HfRuN in P4/nmm
functional: hybrid DFT (HSE06)
atomic volume: 12 Å³/atom

Bi2HgMgLi2 in P-4m2
functional: DFT (r2SCAN)
atomic volume: 27 Å³/atom